DFT results

Compound  System  Method  Remark  Result
F-covered 4H-SiC(11-20) (bare starting surface, 22.4 F nm⁻²)  reaction 1/2 F2(g) → F(surface), 1.07 nm^2 surface supercell  HSE06//r2SCAN+rVV10  r2SCAN+rVV10 missed its lab check on metals; a rebuilt layer, which a real surface needn't reach  avg. reaction energy, zero to current coverage -4.05 eV; mean reaction energy between 18.7 nm⁻² and this coverage -3.86 eV
initially bare GaN(10-10), after replacing 2 N by 3 O at 4.1 places per nm²  reaction 2 N(surface) + 3/2 O2(g) → 3 O(surface) + N2(g), 0.99 nm^2 surface supercell  rev-vdW-DF2//r2SCAN+rVV10  not checked against measurements  avg. reaction energy, zero to current coverage -8.33 eV
Si(111) slab with F surface coverage of 19.5 atoms per square nanometre, built from the bare (2×2) surface with adatoms and rest atoms  reaction 1/2 F2(g) → F(surface), 1.53 nm^2 surface supercell  HSE06//r2SCAN+rVV10  r2SCAN+rVV10 missed its lab check on metals; a rebuilt layer, which a real surface needn't reach  avg. reaction energy, zero to current coverage -4.28 eV; mean reaction energy between 15.6 nm⁻² and this coverage -3.99 eV
reconstructed SrO-terminated tetragonal SrTiO<sub>3</sub>(001) after hydroxylation, with bridging OH on two Sr and lattice OH, carrying 3.3 adsorbed HF per nm²  reaction HF(g) → HF(surface, split or whole), 1.21 nm^2 surface supercell  r2SCAN+rVV10  not checked against measurements  avg. reaction energy, zero to current coverage -1.78 eV; mean reaction energy between 1.7 nm⁻² and this coverage -1.72 eV